| formula | case | functional | remark | total magnetization of the cell [μB] | largest single-site spin moment (m_max) [μB] |
|---|---|---|---|---|---|
| stannite-type Cu2ZnSnSe4 | Zr atom occupying a Cu lattice site, 1 in 10 | BLYP | doubtful | 0.345 | 0.089 |